When Mn occupying the Al sublattice at the Σ9 (221)[11̄0] symmetric tilt boundary of CsCl-structured NiAl (4.06 solute atoms per nm²) is calculated with DFT-LDA (remark: a lower structure may exist), the local magnetic moment on the Mn solute is 3.03 Bohr magnetons.